DFT results

With r2SCAN on HSE06 geometries, we obtain for a nearest-neighbor N_i–Ga_Al pair in wurtzite aluminum nitride [No. 186] (charge +2, spin 1/2, about C1 symmetry, nucleus: N with 4 Al at 1.85 to 1.91 Å, 2.85 Å from the atom with the most spin) an e²Qq/h (¹⁴N) of 0.30 MHz and a net unpaired spin inside the atomic Voronoi polyhedron of 0.028 electrons.